Computed values

With DFT-r2SCAN, we obtain for MoU$_2$B$_6$ in Pbam a magnetic moment per atom of 0.00 Bohr magnetons per atom.

With DFT-HSE06, we obtain for Sc$_5$Lu$_6$TlO$_{18}$ in P2$_1$/c a magnetic moment per atom of 0.00 Bohr magnetons per atom.

Calculations on HfCoLu$_2$O$_6$ in P2$_1$/c with r2SCAN+U yield a cell volume per atom of 11.9 Å^3/atom.

With DFT-r2SCAN, we obtain for NbAcO$_4$ in I4$_1$/a a r2SCAN high-frequency relative permittivity of 4.02.